Simulation summary

r2SCANh run on Al1 Ni3 O6 [R3] finished: theoretical least direct gap = 1.20 eV, density = 5.62 g/cm³, energy above competing phases = 78 meV/atom
r2SCAN run on As5 S1 Sc6 [C2/m] finished: formation energy = -1.7 eV/atom
r2SCAN run on Be1 Mg4 S16 Zn11 [I4̄2m] finished: formation energy = -1.1 eV/atom
r2SCAN run on O48 Ru15 Sr16 [P1̄], point defect Vac_O (q = 0) finished: change of the net moment by a vacancy = -1.99 μB